Simulation summary

r2SCAN gives Sr2CaTeO6 in P21/c a tellurium 5s occupation number per atom of 0.7, a Te 5s-band center vs. VBM (occupied states) of -8.49 eV, a tellurium 5p occupation number per atom of 1.2, a Te 5p-band center vs. VBM (occupied states) of -4.59 eV, an oxygen 2p occupation number per atom of 5.2 and an O 2p-band center vs. VBM (occupied states) of -1.64 eV.
r2SCAN+rVV10 gives K2HgTeSe in P21/m a potassium 3p occupation number per atom of 6.0, a K 3p-band center vs. VBM (occupied states) of -13.63 eV, a mercury 5d occupation number per atom of 9.9, a Hg 5d-band center vs. VBM (occupied states) of -6.73 eV, a tellurium 5s occupation number per atom of 1.9 and a Te 5s-band center vs. VBM (occupied states) of -10.60 eV.
r2SCAN predicts that Ca2Pd3CuSb4 in P-4m2 has a palladium 4d occupation number per atom of 9.4, an occupied Pd 4d band center relative to the Fermi level of -3.44 eV, a copper 3d occupation number per atom of 9.8, an occupied Cu 3d band center relative to the Fermi level of -3.03 eV, an antimony 5s occupation number per atom of 1.7 and an occupied Sb 5s band center relative to the Fermi level of -9.67 eV.
r2SCAN+rVV10 gives BaPtAuBiSb in P21/m a barium 5p occupation number per atom of 6.0, an occupied Ba 5p band center relative to the Fermi level of -13.70 eV, a platinum 5d occupation number per atom of 9.1, an occupied Pt 5d band center relative to the Fermi level of -3.34 eV, a gold 5d occupation number per atom of 9.7 and an occupied Au 5d band center relative to the Fermi level of -4.62 eV.
r2SCAN+rVV10 predicts that PdTe2Se2 in C2/m has a selenium 4p occupation number per atom of 4.4 and an occupied Se 4p band center relative to the Fermi level of -3.05 eV.
r2SCAN+rVV10 predicts that Ba2PtGa in R3m has a gallium 4p occupation number per atom of 2.7 and an occupied Ga 4p band center relative to the Fermi level of -2.26 eV.
r2SCAN gives La6ScZn5 in Cmmm a lanthanum 5d occupation number per atom of 2.7, an occupied La 5d band center relative to the Fermi level of -1.48 eV, a lanthanum 4f occupation number per atom of 0.1, an occupied La 4f band center relative to the Fermi level of -0.89 eV, a scandium 3d occupation number per atom of 1.6 and an occupied Sc 3d band center relative to the Fermi level of -0.91 eV.
r2SCAN+rVV10 predicts that La3RuBi in Pnma has a lanthanum 5d occupation number per atom of 2.1, an occupied La 5d band center relative to the Fermi level of -2.00 eV, a lanthanum 4f occupation number per atom of 0.2, an occupied La 4f band center relative to the Fermi level of -1.82 eV, a ruthenium 4d occupation number per atom of 7.3 and an occupied Ru 4d band center relative to the Fermi level of -2.20 eV.
r2SCAN predicts that LiMgPb2 in P4/mmm has a lead 6s occupation number per atom of 1.8, an occupied Pb 6s band center relative to the Fermi level of -8.54 eV, a lead 6p occupation number per atom of 3.1 and an occupied Pb 6p band center relative to the Fermi level of -2.45 eV.
r2SCAN predicts that Er3Ga5 in Pnma has an erbium 5d occupation number per atom of 2.2, an occupied Er 5d band center relative to the Fermi level of -2.11 eV, a gallium 4s occupation number per atom of 1.1, an occupied Ga 4s band center relative to the Fermi level of -6.27 eV, a gallium 4p occupation number per atom of 2.1 and an occupied Ga 4p band center relative to the Fermi level of -2.76 eV.
r2SCAN gives HfTi6In in Amm2 a hafnium 5d occupation number per atom of 3.1, an occupied Hf 5d band center relative to the Fermi level of -1.49 eV, a titanium 3d occupation number per atom of 2.9, an occupied Ti 3d band center relative to the Fermi level of -1.17 eV, an indium 5s occupation number per atom of 1.2 and an occupied In 5s band center relative to the Fermi level of -6.21 eV.
r2SCAN gives SrZrO3 in Cmcm a zirconium 4d occupation number per atom of 1.8, a Zr 4d-band center vs. VBM (occupied states) of -2.67 eV, an oxygen 2p occupation number per atom of 5.1 and an O 2p-band center vs. VBM (occupied states) of -1.59 eV.
r2SCAN+rVV10 gives C10H14Cl4CoN4 in C2/c a hydrogen 1s occupation number per atom of 0.5, a H 1s-band center vs. VBM (occupied states) of -6.99 eV, a chlorine 3p occupation number per atom of 5.6 and a Cl 3p-band center vs. VBM (occupied states) of -2.61 eV.
r2SCAN predicts that Ba3Pb2ThO9 in P-3m1 has a barium 5p occupation number per atom of 5.9, a Ba 5p-band center vs. VBM (occupied states) of -11.44 eV, a lead 6s occupation number per atom of 0.9, a Pb 6s-band center vs. VBM (occupied states) of -6.89 eV, a lead 6p occupation number per atom of 0.9 and a Pb 6p-band center vs. VBM (occupied states) of -3.33 eV.
r2SCAN gives Rh2Pd3Pt2 in P-1 a rhodium 4d occupation number per atom of 8.1, an occupied Rh 4d band center relative to the Fermi level of -2.61 eV, a palladium 4d occupation number per atom of 9.2, an occupied Pd 4d band center relative to the Fermi level of -2.94 eV, a platinum 5d occupation number per atom of 8.9 and an occupied Pt 5d band center relative to the Fermi level of -3.33 eV.
r2SCAN gives LaNi3B in Imma a boron 2p occupation number per atom of 2.8 and an occupied B 2p band center relative to the Fermi level of -4.01 eV.
r2SCAN+rVV10 predicts that C9H12N2O3S in P-1 has a carbon 2p occupation number per atom of 2.7, a C 2p-band center vs. VBM (occupied states) of -5.29 eV, a hydrogen 1s occupation number per atom of 0.6, a H 1s-band center vs. VBM (occupied states) of -5.81 eV, an oxygen 2p occupation number per atom of 4.6 and an O 2p-band center vs. VBM (occupied states) of -3.84 eV.
r2SCAN+U predicts that Ag3CuRh2O6 in C2/m has a silver 4d occupation number per atom of 9.7, an occupied Ag 4d band center relative to the Fermi level of -3.83 eV, a copper 3d occupation number per atom of 9.1, an occupied Cu 3d band center relative to the Fermi level of -4.64 eV, a rhodium 4d occupation number per atom of 7.2 and an occupied Rh 4d band center relative to the Fermi level of -2.47 eV.
r2SCAN predicts that LiZn(SO4)F in Pnma has a fluorine 2p occupation number per atom of 5.8 and a F 2p-band center vs. VBM (occupied states) of -3.21 eV.
r2SCAN predicts that Ca2Ag4Ga3Sn in P-4m2 has a tin 5s occupation number per atom of 1.5, an occupied Sn 5s band center relative to the Fermi level of -7.44 eV, a tin 5p occupation number per atom of 3.1 and an occupied Sn 5p band center relative to the Fermi level of -3.00 eV.
r2SCAN predicts that Sc2PdPtGa4 in Amm2 has a scandium 3d occupation number per atom of 1.8, an occupied Sc 3d band center relative to the Fermi level of -2.04 eV, a palladium 4d occupation number per atom of 9.2, an occupied Pd 4d band center relative to the Fermi level of -3.80 eV, a platinum 5d occupation number per atom of 8.9 and an occupied Pt 5d band center relative to the Fermi level of -3.94 eV.
r2SCAN+rVV10 predicts that Tl2MnU2Se6 in C2/m has a thallium 6s occupation number per atom of 1.9, an occupied Tl 6s band center relative to the Fermi level of -5.14 eV, a thallium 6p occupation number per atom of 0.9, a manganese 3d occupation number per atom of 5.3, an occupied Mn 3d band center relative to the Fermi level of -3.65 eV and a uranium 6d occupation number per atom of 2.4.
r2SCAN gives YSc5Mg6 in Immm an yttrium 4d occupation number per atom of 2.7, an occupied Y 4d band center relative to the Fermi level of -1.12 eV, a scandium 3d occupation number per atom of 2.0 and an occupied Sc 3d band center relative to the Fermi level of -0.90 eV.
r2SCAN predicts that ZrRh in Cmcm has a zirconium 4d occupation number per atom of 2.9, an occupied Zr 4d band center relative to the Fermi level of -2.58 eV, a rhodium 4d occupation number per atom of 8.3 and an occupied Rh 4d band center relative to the Fermi level of -2.96 eV.
r2SCAN+rVV10 predicts that BaRhBiSb in P4/nmm has a barium 5p occupation number per atom of 6.0, an occupied Ba 5p band center relative to the Fermi level of -13.74 eV, a rhodium 4d occupation number per atom of 8.5, an occupied Rh 4d band center relative to the Fermi level of -2.73 eV, a bismuth 6s occupation number per atom of 1.8 and an occupied Bi 6s band center relative to the Fermi level of -10.50 eV.
r2SCAN+rVV10 predicts that C2H8INS in P21/c has a sulfur 3p occupation number per atom of 4.3, a S 3p-band center vs. VBM (occupied states) of -2.60 eV, an iodine 5p occupation number per atom of 5.7 and an I 5p-band center vs. VBM (occupied states) of -0.68 eV.
r2SCAN predicts that KNb3O6(TeO3)2 in Pbcm has a potassium 3p occupation number per atom of 6.0, a K 3p-band center vs. VBM (occupied states) of -11.47 eV, a niobium 4d occupation number per atom of 2.5, a Nb 4d-band center vs. VBM (occupied states) of -3.53 eV, a tellurium 5s occupation number per atom of 1.3 and a Te 5s-band center vs. VBM (occupied states) of -7.67 eV.
r2SCAN gives Ta2GaC MAX phase in P63/mmc a carbon 2p occupation number per atom of 3.2 and an occupied C 2p band center relative to the Fermi level of -5.42 eV.
r2SCAN gives AgHgGe2O6 in C2/c a silver 4d occupation number per atom of 9.4, an Ag 4d-band center vs. VBM (occupied states) of -2.70 eV, a mercury 5d occupation number per atom of 9.8, a Hg 5d-band center vs. VBM (occupied states) of -5.33 eV, a germanium 4s occupation number per atom of 0.5 and a Ge 4s-band center vs. VBM (occupied states) of -8.06 eV.
r2SCAN gives K4Er(P3O9)2Cl·3H2O in P63/m a phosphorus 3p occupation number per atom of 1.2, a P 3p-band center vs. VBM (occupied states) of -5.89 eV, an oxygen 2p occupation number per atom of 5.0, an O 2p-band center vs. VBM (occupied states) of -3.27 eV, a chlorine 3p occupation number per atom of 5.8 and a Cl 3p-band center vs. VBM (occupied states) of -0.14 eV.
r2SCAN predicts that NiCu3 in R-3m has a nickel 3d occupation number per atom of 8.9, an occupied Ni 3d band center relative to the Fermi level of -1.73 eV, a copper 3d occupation number per atom of 9.8 and an occupied Cu 3d band center relative to the Fermi level of -3.04 eV.
r2SCAN gives LaNiPdAl in R3m a palladium 4d occupation number per atom of 9.3, an occupied Pd 4d band center relative to the Fermi level of -3.76 eV, an aluminum 3p occupation number per atom of 2.2 and an occupied Al 3p band center relative to the Fermi level of -2.78 eV.